{"compound": "Se2Zr", "space_group": "R-3m", "method": "r2SCAN+rVV10", "lowest q = 0 optical phonon frequency ν_opt (minus sign if imaginary) [cm⁻¹]": 113.5}